We ran optB88-vdW//rev-vdW-DF2 on the step Ir(acac)(CO)2* → Ir(CH3C(O)CC(CH3)O)(CO)2* + H* on the (211) surface of iridium precovered with 4.4 Al atoms per square nanometre (1.82 nm² cell, acac: acetylacetonate) (remark: the same calculation in rev-vdW-DF2 missed its lab check on clean surfaces' barriers; an adsorbed state may be short-lived; only an estimate, as no saddle converged) and found that its forward barrier E_a,fwd, referenced to the adsorbed reactant is 0.31 eV. We ran r2SCAN+rVV10//rev-vdW-DF2 on the reaction Mo(N(CH3)2)4* → Mo(N(CH3)2)3* + N(CH3)2* on Mo(321) precovered with 5.4 CH3 per nm² (A = 1.67 nm²) (remark: the same calculation in rev-vdW-DF2 missed its lab check on clean surfaces' barriers; the layer rearranges into a higher form than its reference, and a lower one may exist; the search may have missed a lower arrangement of the layer) and found that its forward barrier E_a,fwd, referenced to the adsorbed reactant is 0.08 eV and its transition-state energy referenced to the vapor-phase reactant is -2.48 eV. We ran rev-vdW-DF2 on HCHO* → HCO* + H* on Ru(0001) precovered with 5.9 C2H5/nm² (A = 1.02 nm²) (remark: this method missed its lab check on clean surfaces' barriers) and found that its forward barrier E_a,fwd, referenced to the adsorbed reactant is 0.19 eV and its ΔE_TS relative to the clean surface (gas-phase reference for both) is 0.63 eV.